Calculated properties

- ScAg2Zn (space group Cmcm), (001) surface, 9.2 Å film: SG4 density of states within about 0.2 eV of the Fermi level 0.762 states/eV per atom
- alpha′-Ag3In: WC density of states within about 0.2 eV of the Fermi level 0.295 states/eV per atom, mean Fermi velocity 12.57 10⁵ m/s